Simulation summary

When Bi3SbTe6 [R3m] (+1% biaxial strain in the (001) plane) is calculated with GFN1-xTB (tight binding), the E(ε) − E(0) is 1.050 meV/atom and the average in-plane stress (σxx + σyy)/2 (tensile > 0) is 0.567 GPa. When Cu2InGaO4 [Pnnm] (+2% biaxial strain in the (100) plane, other dimensions held) is calculated with BLYP, the E(ε) − E(0) is 9.756 meV/atom and the average in-plane stress (σxx + σyy)/2 (tensile > 0) is 5.547 GPa. We ran PBEsol on spinel MgRh2O4 (+2% biaxial strain in the (111) plane, other dimensions held) (remark: doubtful) and found that its E(ε) − E(0) is 10.24 meV/atom. When PdAuPb4 [I422] (-2.4% biaxial strain in the (001) plane) is calculated with EAM (force field) (remark: doubtful: it relaxed to a cell whose proportions differ from the given one's by over 8%), the E(ε) − E(0) is 5.388 meV/atom and the average in-plane stress (σxx + σyy)/2 (tensile > 0) is -1.381 GPa. We ran LDA on ordered Sn0.5Si0.5O2 [Cmmm] (-1.6% biaxial strain in the (100) plane) and found that its E(ε) − E(0) is 9.109 meV/atom and its average in-plane stress (σxx + σyy)/2 (tensile > 0) is -9.722 GPa. When antiperovskite Co3SnC [Pm-3m] (-1.2% biaxial strain in the (001) plane) is calculated with PET-OMat-S (machine-learned potential), the E(ε) − E(0) is 3.483 meV/atom and the average in-plane stress (σxx + σyy)/2 (tensile > 0) is -4.171 GPa. We ran PET-OMAD-S (machine-learned potential) on CaLaSn6 [P4/mmm] (+2% biaxial strain in the (110) plane) and found that its E(ε) − E(0) is 5.549 meV/atom and its average in-plane stress (σxx + σyy)/2 (tensile > 0) is 1.674 GPa. We ran GFN1-xTB (tight binding) on CoNi3Si8 [R-3m] (-0.5% biaxial strain in the (0001) plane) and found that its E(ε) − E(0) is 0.344 meV/atom and its average in-plane stress (σxx + σyy)/2 (tensile > 0) is -0.736 GPa. When AgAu3Cu2Sn2 [Pm] (-1.5% biaxial strain in the (001) plane) is calculated with PET-MAD-S 1.6 (machine-learned potential), the E(ε) − E(0) is 2.505 meV/atom and the average in-plane stress (σxx + σyy)/2 (tensile > 0) is -1.508 GPa. When MgCdZnO3 [Cm] (+3% shear strain between [010] and [001]) is calculated with PBEsol+U, the E(ε) − E(0) is 2.033 meV/atom and the τ is 1.707 GPa. When Al2AsPO8 [P222] (-2.4% biaxial strain in the (100) plane, other dimensions held) is calculated with SevenNet-0+D3(BJ) (machine-learned potential), the E(ε) − E(0) is 5.729 meV/atom and the average in-plane stress (σxx + σyy)/2 (tensile > 0) is -2.797 GPa. We ran EAM (force field) on CoNiCu2 [Pmm2] (+2% uniaxial strain along [100], other dimensions held) and found that its E(ε) − E(0) is 3.387 meV/atom and its tension-positive uniaxial stress is 4.479 GPa. When ordered Sn0.25Ge0.75 [P3m1] (+1.6% biaxial strain in the (0001) plane) is calculated with PET-OMat-S (machine-learned potential), the E(ε) − E(0) is 4.820 meV/atom and the average in-plane stress (σxx + σyy)/2 (tensile > 0) is 1.787 GPa. When Bi3Sb [Pm] (+1.5% uniaxial strain along [001]) is calculated with LDA, the E(ε) − E(0) is 1.306 meV/atom and the tension-positive uniaxial stress is 0.822 GPa. When Ge3Si [P3m1] (+1.5% biaxial strain in the (0001) plane) is calculated with PET-OMat-S (machine-learned potential), the E(ε) − E(0) is 4.950 meV/atom and the average in-plane stress (σxx + σyy)/2 (tensile > 0) is 2.240 GPa. We ran MACE-MPA-0+D3(BJ) (machine-learned potential) on ordered AlSe0.75S0.25 [P3m1] (+1.6% biaxial strain in the (0001) plane) and found that its E(ε) − E(0) is 4.065 meV/atom and its average in-plane stress (σxx + σyy)/2 (tensile > 0) is 1.600 GPa. When ordered MoS1.5Se0.5 [P2_1/m] (-1.2% biaxial strain in the (001) plane) is calculated with rev-vdW-DF2, the E(ε) − E(0) is 4.627 meV/atom and the average in-plane stress (σxx + σyy)/2 (tensile > 0) is -3.198 GPa. We ran RPBE on CsCl-type rubidium chloride (+3.6% uniaxial strain along [110], other dimensions held) and found that its E(ε) − E(0) is 2.929 meV/atom and its tension-positive uniaxial stress is 0.725 GPa. We ran MACE-MPA-0 (machine-learned potential) on BaPbTi2O6 [Pmm2] (+1.5% shear strain between [001] and [010]) (remark: doubtful: it relaxed to a cell whose proportions differ from the given one's by over 8%) and found that its E(ε) − E(0) is 0.571 meV/atom and its τ is 0.871 GPa. When Ca2TiSiO6 [P4/mmm] (-0.75% uniaxial strain along [001]) is calculated with MACE-MPA-0 (machine-learned potential), the E(ε) − E(0) is 0.487 meV/atom and the tension-positive uniaxial stress is -2.016 GPa. When 1T-titanium(IV) sulfide (+1% biaxial strain in the (0001) plane) is calculated with LDA, the E(ε) − E(0) is 2.110 meV/atom and the average in-plane stress (σxx + σyy)/2 (tensile > 0) is 1.863 GPa. When Rh5PtB6 [R32] (-1% biaxial strain in the (0001) plane) is calculated with MACE-MPA-0 (machine-learned potential), the E(ε) − E(0) is 2.143 meV/atom and the average in-plane stress (σxx + σyy)/2 (tensile > 0) is -3.350 GPa. We ran PBEsol on GaAlN2 [P4/mmm] (+1.6% biaxial strain in the (001) plane) and found that its E(ε) − E(0) is 5.484 meV/atom and its average in-plane stress (σxx + σyy)/2 (tensile > 0) is 6.022 GPa. We ran MACE-MPA-0+D3(BJ) (machine-learned potential) on tetragonal BaTiO3 [P4mm] (-1% biaxial strain in the (110) plane) and found that its E(ε) − E(0) is 2.351 meV/atom and its average in-plane stress (σxx + σyy)/2 (tensile > 0) is -2.951 GPa. We ran PBE+D3(BJ) on BiSb3Te6 [R3m] (+0.5% biaxial strain in the (0001) plane) and found that its E(ε) − E(0) is 0.306 meV/atom and its average in-plane stress (σxx + σyy)/2 (tensile > 0) is 0.321 GPa. When In [I4/mmm] (+3.6% biaxial strain in the (001) plane) is calculated with PBE+D3(BJ) (remark: doubtful), the E(ε) − E(0) is 8.698 meV/atom. We ran MACE-MPA-0 (machine-learned potential) on CoNi2Cu2 [R3m] (-1.5% biaxial strain in the (0001) plane, other dimensions held) and found that its E(ε) − E(0) is 7.068 meV/atom and its average in-plane stress (σxx + σyy)/2 (tensile > 0) is -7.022 GPa. We ran PBE on Ge8SiC [Imm2] (+3.38% shear strain between [100] and [010]) and found that its E(ε) − E(0) is 2.898 meV/atom and its τ is 1.305 GPa. We ran CHGNet 0.3.0 (machine-learned potential) on BaAg2SnS4 [I222] (+2.25% shear strain between [100] and [010]) and found that its E(ε) − E(0) is 0.419 meV/atom and its τ is 0.236 GPa. We ran SevenNet-l3i5 (machine-learned potential) on Li2Zn2GaSb [Pm] (-1.2% biaxial strain in the (001) plane) and found that its E(ε) − E(0) is 1.354 meV/atom and its average in-plane stress (σxx + σyy)/2 (tensile > 0) is -0.971 GPa. We ran MACE-MPA-0 (machine-learned potential) on Mn2PtGa [Pmmm] (+2% uniaxial strain along [010]) and found that its E(ε) − E(0) is 2.029 meV/atom and its tension-positive uniaxial stress is 2.411 GPa. When fluorite calcium difluoride (+1% biaxial strain in the (001) plane, other dimensions held) is calculated with PET-MAD-S 1.6+D3(BJ) (machine-learned potential), the E(ε) − E(0) is 1.654 meV/atom and the average in-plane stress (σxx + σyy)/2 (tensile > 0) is 1.973 GPa.